DFT results

Within rVV10, a 2D slab of SnH2F2 in P2_1 (1L) is found to have a hole effective mass m_h* harmonically averaged over directions of 2.282 m_e.
Within r2SCAN, Mn substituting for In (site 1 of 2) in bixbyite In2O3 in Ia-3 (1 in 16) is found to have an a of 10.12 Å, a ⟨d_NN⟩ (dopant site, 6-fold coordination) of 2.066 Å and a relative change in volume per atom of -1.275 %.
La2CoSi2 in C2/m was studied in BEEF-vdW (remark: doubtful: it includes the strain energy of another functional's geometry), where its enthalpy of formation equals -0.6 eV per atom.
Li2Cu2TeO6 in C2/m was studied in r²SCAN+D3(BJ)-ATM, where its largest local spin magnetic moment μ_spin equals 0.653 μB.
PdRhNi2AsP in P4mm was studied in PET-OMat-S (machine-learned potential), where its compression modulus equals 183 GPa.
Within LDA, MgAgCu in P4/nmm is found to have a DOS near E_F (about ±0.4 eV) of 0.284 states/eV per atom.
Within r²SCAN+SOC, Zn incorporated on the Al sublattice in In3AlAsSb3 in Amm2 (on 1 of 4 sublattice sites) (remark: doubtful: it includes the strain energy of another functional's geometry) is found to have a ΔE_sub of 0.6 eV.
A neutral Ca vacancy defect in Ca2Au4AgAl3 in P-4m2 (30-atom simulation cell) was studied in HSE06, where its DOS near E_F (about ±0.4 eV) equals 0.353 states/eV per atom.
a HfZr2SiC4(11-20) slab in P3m1 (5.2 Å thick film) was studied in HSE06, where its E_vac − E_CBM equals 2.6 eV.
Within r2SCAN, Ir3NiB3 in R-3 is found to have a DOS near E_F (about ±0.4 eV) of 0.345 states/eV per atom.
Mn substituting for Li in LiBaBO3 in P21/c (1 in 4) was studied in HSE06, where its a equals 6.728 Å, its lattice parameter b equals 7.041 Å, its lattice constant c equals 7.717 Å, its ⟨d_NN⟩ (dopant site, 5-fold coordination) equals 2.170 Å and its relative change in volume per atom equals 3.927 %.
CuF3 in Im-3 was studied in r²SCAN+D4, where its DOS near E_F (about ±0.4 eV) equals 0.362 states/eV per atom.